Computed values

Crystal & Space group & Functional & Remark & Result \\
\hline
Cd$_{4}$Se$_{3}$Te & Cm & GGA-PBEsol & - & hole effective mass (harmonic mean over directions) 0.137 m_e \\
Cd$_{2}$Zn$_{4}$Mg$_{3}$Se$_{9}$ & Cm & r²SCAN & - & hole effective mass (harmonic mean over directions) 0.351 m_e; E$_{mix}$ (ref. MgCd$_{2}$Se$_{3}$ and MgZn$_{2}$Se$_{3}$, both P3m1) -0.290 meV/atom \\
Sn$_{4}$K$_{2}$SeS$_{7}$ & P1 & GGA-PBEsol & - & hole effective mass (harmonic mean over directions) 2.243 m_e; E$_{mix}$ (ref. KSn$_{2}$Se$_{4}$ and KSn$_{2}$S$_{4}$, both Cm) 1.13 meV/atom \\
VNbGa$_{4}$P$_{2}$O$_{16}$ & I-4 & HSE & doubtful & hole effective mass (harmonic mean over directions) 8.548 m_e \\